DFT results

At the HSE06@PBE level, Bi substituting for Sb in Ga2AlAs2Sb [Cm] (1 in 6) shows a calculated largest E_g near the Fermi energy of 0.971 eV and a calculated gap between the highest occupied and lowest unoccupied levels of 0.971 eV.